Calculated properties

Q: What does r2SCAN shifted to the HSE06 gap give for Li₂BaU₂S₇ (I4/mmm, No. 139)?
A: The calculated absorption onset relative to the band gap is 0.12 eV, the energy at which direct absorption first reaches 10 per micrometre is 2.24 eV, the direct optical absorption coefficient α at λ = 589 nm is 0.55 per μm and the ideal PCE at 0.5 μm absorber thickness (direct transitions only) is 19.6 %.